{"formula": "CaMgPt2Ga", "sg": "I-4m2", "xc": "DFT (r2SCAN)", "density of states at the Fermi level [per eV per atom]": 0.36}
{"formula": "LaNiZnGa2", "sg": "Imm2", "xc": "DFT (r2SCAN)", "λ_dip (reflectance) [nm]": 550, "reflectance at the local minimum of the reflection spectrum [%]": 50}
{"formula": "Ge2SbO6", "sg": "C2/c", "xc": "DFT (r2SCAN)", "reflectivity at 450 nm [%]": 13, "reflectivity at 550 nm [%]": 10, "reflectivity at 633 nm [%]": 7, "reflectivity at 650 nm [%]": 7}
{"formula": "C10H8Br2CdN2", "sg": "C2/c", "xc": "r2SCAN+rVV10", "E_f [eV per atom]": -0.1}
{"formula": "MgGaVO4", "sg": "P4_122", "xc": "hybrid DFT (HSE06)", "highest V on-site moment magnitude within atom-centered spheres [Bohr magnetons]": 1.52}
{"formula": "InWO4", "sg": "Cmmm", "xc": "r2SCAN+U", "magnetic polarization J [T]": 0.16}
{"formula": "Y2Pt6Ge", "sg": "P-3m1", "xc": "DFT (r2SCAN)", "Ge 4p electron count per atom (filled states)": 2.8, "centre of gravity of the occupied Ge 4p states with respect to the Fermi energy [eV]": -4.89}
{"formula": "Ca2Zn4Ga3Sn", "sg": "P-4m2", "xc": "DFT (r2SCAN)", "interband ε2 at 3 eV": 21, "interband ε2 at 5 eV": 5.6}